First-principles data

| compound | symmetry | system | method | remark | result |
|---|---|---|---|---|---|
| Pd₆Cu₅Ge (0 1 0) | Cmmm | 6.3 Å slab | PBEsol | - | surface formation energy 1.73 J/m² |
| Pt₅Ni (101̄0) | P6̄2m | 12.2 Å slab | PBEsol | - | electron work function 5.35 eV |
| YSiTe₃ | P3̄1m | - | HISS | - | average electron effective mass 0.42 m₀ |
| Ge9Si5 | Imm2 | P substituting for Ge (site 1 of 9), 1 in 18 | PBEsol | - | unit-cell edge length a 3.965 Å; b-axis lattice constant 3.950 Å; lattice constant c 38.74 Å; average bond length at the dopant site (4 nearest neighbors) 2.374 Å; change in cell volume per atom -0.834 % |
| Mn₄Fe₂PtNi₃ | P4mm | - | r²SCAN | doubtful: it relaxed to a cell whose proportions differ from the given one's by over 8% | elastic constant C13 133.7 GPa; elastic constant C33 160.2 GPa; elastic constant C44 134.7 GPa; largest local magnetic moment (spin contribution) 3.726 Bohr magnetons; Poisson's ratio from the Hill-averaged bulk and shear moduli 0.288 |
| LaPd₇As₂ | I4/mmm | - | MACE-MPA-0 (machine-learned potential) | - | G_H 30.37 GPa; polycrystalline Young's modulus (Hill) 83.58 GPa; elastic constant C11 146.1 GPa; elastic constant C12 88.34 GPa; elastic constant C13 93.83 GPa; elastic constant C33 168.9 GPa |
| Ta2Nb3C2N3 | P3m1 | Se substituting for C (next to 6 Ta), 1 in 8 | rev-vdW-DF2 | - | electronic density of states near the Fermi level (within about 0.4 eV) 0.402 states/eV per atom |
| BaPt₂AsSb (0 1 0) | P2₁/m | 9.3 Å slab | r²SCAN | doubtful: the cells may differ in a second way, such as a distortion that only some of them made, so their differences needn't come from the stated change | slab thickness d between the centres of the outermost atoms 7.655 Å |
| Ba2InO3Br | P4/nmm | - | LDA | - | theoretical direct gap E_g,dir 2.268 eV |
| La3SnO2 | I4/mmm | N substituting for O, 1 in 10 | PBEsol | - | ΔE_sub 2.75 eV |
| AgIn₃ | Pm3̄m | neutral antisite Ag on the In sublattice (Ag_{In}) (8-fold site), supercell of 24 atoms, under indium-rich conditions | PET-OMAD-S (machine-learned potential) | - | formation energy -0.30 eV |
| scandium tantalate (1 0 0) | Pmn2₁ | 3.9 Å slab | r2SCAN+rVV10 | doubtful: it includes the strain energy of another functional's geometry | surface formation energy 0.59 J/m² |
| Sc3Cu3SiGe2 | P31m | Au substituting for Cu, 1 in 9 | PET-OMAD-S (machine-learned potential) | - | ΔE_sub -0.29 eV |
| IrGeP | Pmn21 | neutral Ge-on-Ir antisite, 24-atom cell, from the pure elements | r2SCAN+SOC | doubtful: it includes the strain energy of another functional's geometry | formation energy 3.89 eV |
| ZrCoGe (1 0 0) | P4/nmm | 7.6 Å slab | r²SCAN | - | electronic density of states near the Fermi level (within about 0.2 eV) 0.671 states/eV per atom |
| Hf₂TiSe₆ | - | ultrathin sheet | r2SCAN+D3(BJ) | - | IP 5.70 eV |